## NiCo2S4 [I41/amd], Cu_Ni defect, substituted fraction x = 1/4
GGA-PBEsol results
N(E) within ~0.4 eV of E_F: 0.507 states/eV per atom